DFT results

bismuth antimonate [I41/a], at 7.5 GPa; DFT-PBE (remark: doubtful); directionally averaged hole effective mass (harmonic mean): 1.548 m_e
AgIn2N [P4/mmm]; DFT-PBEsol; formation energy per atom: 0.72 eV/atom
ZrHf2S6 [P-3m1], +1.5% uniaxial strain along [1-100]; r²SCAN+D3(BJ); volume: 22.7 Å3/atom
In2Ga2Sr [Imm2]; DFT-PBEsol; DOS within ~0.2 eV of EF: 0.309 states/eV per atom
TiSi2N4 [R3m]; hybrid DFT (HSE06); calculated smallest valence-to-conduction band gap at the same k-point: 2.921 eV
TaSr3LiO6 [R-3c]; DFT-PBE; incompressibility: 91 GPa
CoSb2Te4, two-dimensional crystal; DFT-PBE; a: 4.108 angstrom; nearest-neighbor distance averaged over all atoms: 2.841 angstrom; thickness between the outermost atoms: 10.44 angstrom
zinc silicon nitride [P-6m2]; PBE+D3(BJ); density: 4.374 g cm⁻³; nearest-neighbor distance averaged over all atoms: 1.814 angstrom; a: 3.141 angstrom; cell length c: 5.397 angstrom; ⟨dNN⟩ (Zn site, 3-fold coordination): 1.814 angstrom
titanium tribromide, two-dimensional crystal; SevenNet-l3i5 (machine-learned potential); formation energy per atom: -1.33 eV/atom
LiScCoH5 [P4/nmm]; PET-OMat-S (machine-learned potential); incompressibility: 53 GPa
GeSi5N8 [Pm], -2.25% biaxial strain in the (100) plane, other dimensions held; DFT (LDA); me*: 0.83 m_e
lead iron tantalate [Pmm2]; DFT-PBE (remark: not the ground state); longest Pb–neighbour distance in the first coordination sphere: 2.835 angstrom